Computed values

Task: estimate the PBE0-D3(BJ)//ωB97X-D3(BJ) result for the gas-phase ion-pair formation e⁻ + OSiMe3 → Si(O)Me2⁺ + CH3⁻ + e⁻ (parent molecule: trimethylsiloxyl radical) (remark: not checked against measurements).
Answer: Eth (thermochemical, 0 K) 10.53 eV

Task: estimate the B2GP-PLYP-D3(BJ)//ωB97X-D3(BJ) result for the gas-phase dissociative electron attachment e⁻ + AlMe2Cl → AlMeCl + CH3⁻ (remark: not checked against measurements).
Answer: Eth (thermochemical, 0 K) 3.51 eV

Task: estimate the PBE0-D3(BJ)//ωB97X-D3(BJ) result for the gas-phase dissociative ionization e⁻ + PHMe → PMe + H⁺ + 2 e⁻ (remark: not checked against measurements).
Answer: Eth (thermochemical, 0 K) 16.75 eV

Q: What does CCSD(T)//ωB97X-D3(BJ) give for the gas-phase dissociative electron attachment e⁻ + BEt2Cl → BEtCl⁻ + C2H5 (remark: not checked against measurements)?
A: The Eth (thermochemical, 0 K) is 3.55 eV.

Q: What does r²SCAN-D4//ωB97X-D3(BJ) give for the gas-phase ion-pair formation e⁻ + Ti(C5Me5) → Ti⁺ + C5Me5⁻ + e⁻ (remark: not checked against measurements; a ground state's spin is unsure)?
A: The Eth (thermochemical, 0 K) is 8.78 eV.

Task: estimate the ωB97M-V//ωB97X-D3(BJ) result for the gas-phase dissociative ionization e⁻ + iPrNH2 → iPr + NH2⁺ + 2 e⁻ (parent molecule: isopropylamine).
Answer: Eth (thermochemical, 0 K) 14.70 eV

Task: estimate the ωB97M-V//ωB97X-D3(BJ) result for the gas-phase dissociative electron attachment e⁻ + SiEtCl3 → SiCl3 + C2H5⁻ (remark: not checked against measurements).
Answer: Eth (thermochemical, 0 K) 4.17 eV

Task: estimate the ωB97M-V//ωB97X-D3(BJ) result for the gas-phase dissociative electron attachment e⁻ + WPhCl5 → WCl5 + Ph⁻ (remark: not checked against measurements; far from the other functionals).
Answer: Eth (thermochemical, 0 K) 0.14 eV